Computed values

Cr3FeB2 (Fmm2) / PBEsol / net magnetic moment μ: 0.08 μ_B/atom
triclinic Si5CGe4 (P1), P_Ge defect (site 4 of 4), 1 in 12 / HSE06 (remark: doubtful: the cells may differ in a second way, such as a distortion that only some of them made, so their differences needn't come from the stated change) / DOS within ~0.4 eV of EF: 0.090 states/eV per atom